First-principles data

* fluorinated monoclinic HfO2(001), with 7.6 bridging F per nm², N atom (bonded to 2 C and Si, and to Hf of the surface) of intact adsorbed SiMe3(NMe2), coverage 0.95 per nm²: PBEsol ΔSCF on r²SCAN+rVV10 geometries (remark: not checked against measurements; one of several forms of this termination; the surface is metastable, as it has a lower form) ΔBE(N 1s) vs. N bonded to 2 C and 1 Si in Me3SiNMe2(g) 0.85 eV
* monoclinic zirconium dioxide [P21/c, #14], Ir replacing Zr, net spin 3 μB at charge +2 and 2 μB at charge +1: DD-r²SCAN (remark: the spin is unsure) (+/2+) double donor level above the valence band 1.41 eV, (+/2+) double donor level below the conduction band 4.60 eV
* isolated O adatom on the bare GaAs(110) surface: transition-state theory on rev-vdW-DF2 with r²SCAN+rVV10's prefactor (remark: the same calculation in r2SCAN+rVV10 missed its lab check on barriers; the saddle lies beneath the surface) jump rate per path along the easiest diffusion direction at 25 °C 1e-15 s⁻¹, jump rate per path along the easiest diffusion direction at 100 °C 4.1e-10 s⁻¹, jump rate per path along the easiest diffusion direction at 250 °C 0.0010 s⁻¹, jump rate per path along the easiest diffusion direction at 400 °C 3.7 s⁻¹
* vitreous SrTiO3, reaction Ti-O + HCl → Ti-Cl + H-O of one molecule with one Ti-O bond, at one 1.79 Å bond picked for a low transition state, with the attacked Ti bonded to 5 O, and the leaving O to 2 Ti and 1 Sr at angles of 106° and 157° to the bond: r²SCAN+rVV10 (remark: this method missed its lab check on reaction energies; a learned potential made the glass; other bonds change too; the search is unsure in glasses with a metal; the molecule falls apart with no barrier; the attacked bond doesn't fully break) G(products) − G(reactants) at 25 °C with each gas at 1 bar -0.31 eV, G(products) − G(reactants) at 400 °C with each gas at 1 bar 0.30 eV, G(products) − G(reactants) at 900 °C with each gas at 1 bar 1.09 eV
* non-crystalline Ga-Zn oxide of metal composition Ga:Zn = 2:1, O atom (bonded to 2 Ga and 1 Zn; to 2 Ga and 2 Zn without the defect; 2.45 Å from the defect) at an O vacancy holding two H (charge +2; as one H on metal and a hydroxyl; the missing O was bonded to 2 Ga and 2 Zn; nearest metals Ga at 1.7 Å, Ga at 2.3 Å, Zn at 2.4 Å, Zn at 2.5 Å and Ga at 3.5 Å): DFT (r2SCAN) (remark: not checked against measurements; a learned potential made the glass; without the cell's charged background, about 0.2 eV higher per unit of positive charge; with the core hole its sign may differ) initial-state O 1s core-level binding energy shift relative to the O average in the defect-free film 0.26 eV, initial-state oxygen 1s core-electron binding energy minus that of the same atom without the defect 0.30 eV
* amorphous Ga-Zn oxide (Ga:Zn = 5:1), Zn atom (bonded to 5 O; 3.65 Å from the defect) at interstitial H (charge +1; as a hydroxyl; nearest metals Ga at 2.4 Å, Ga at 2.5 Å, Ga at 2.9 Å, Ga at 3.0 Å and Ga at 3.0 Å): DFT (r2SCAN) (remark: such values missed their lab check; a learned potential made the glass) electric quadrupole interaction constant C_Q(⁶⁷Zn) -11.1 MHz, asymmetry ηQ of the quadrupole coupling tensor 0.78
* copper (Cu) [Fm-3m, #225], random distribution of Zr on the Cu sublattice, 2.9 per 100 lattice sites: DFT-PBEsol root-mean-square displacement of atoms from their ideal lattice positions 0.09 angstrom, maximum principal strain relative to the perfect crystal at equal volume, in any cell, ±2 percentage points 1.3 %
* non-crystalline In-Zn oxide of metal composition In:Zn = 1:2, O atom (bonded to 3 In and 1 Zn; 2.44 Å from the defect) at an O vacancy (charge 0; the missing O was bonded to 1 In and 3 Zn; nearest metals Zn at 1.5 Å, Zn at 1.7 Å, Zn at 1.8 Å, In at 2.8 Å and In at 2.9 Å): LAK on r²SCAN geometries (remark: such values missed their lab check; a learned potential made the glass; the sign means little, as η is near 1) C_Q (e²qQ/h) of ¹⁷O 2.52 MHz
* bare Pd(111) surface, ordered monolayer of the carboxylic acid C5H10O2 (R-COOH → RCOO* + ½ H2, R = butyl), 3.81 molecules per nm², 1 per cell: r²SCAN+rVV10 on rev-vdW-DF2 geometries (remark: this kind of calculation missed its lab check; r2SCAN+rVV10's magnetism here may be an artefact; such changes were mostly too negative) work function shift relative to the uncoated surface -0.87 eV
* SiH3N(CH3)2* → N(CH3)2* + SiH3* step on Si-terminated tetragonal-phase MoSi2(112) at an Cl pre-coverage of 8.1 nm⁻², 1.24 nm² cell: r²SCAN+rVV10//rev-vdW-DF2 (remark: the same calculation in rev-vdW-DF2 missed its lab check on clean surfaces' barriers; the layer has a lower arrangement that the search missed; the surface itself rearranges; the layer rearranges into a higher form than its reference, and a lower one may exist; may include a further rebuilding of the surface; it binds differently on the clean surface) ΔΔE_TS (covered − clean, each vs. gas phase) 3.80 eV
* cubic scandia [Ia-3, #206], K_i diffusion, path: the lowest for long-range travel, charge +1: DFT (r2SCAN) (remark: not checked against measurements) barrier height for migration 1.94 eV
* the reaction CH3CH(CH3)OH* → CH3C(CH3)OH* + H* on Ru(0001) precovered with 3.1 Me-amd per nm², 1.59 nm² cell, Me-amd: N,N'-dimethylacetamidinate: harmonic transition-state theory on RPBE//rev-vdW-DF2 (remark: the barrier may be too high, as the path starts above the reactants' lowest state; may be too fast, as any rise to the separated fragments isn't counted; the reactant is unbound in this method, so this means little) log10 of the forward rate coefficient in s⁻¹ at 200 °C -24.6, log10 of the forward rate coefficient in s⁻¹ at 300 °C -18.5, log10 of the forward rate coefficient in s⁻¹ at 400 °C -14.1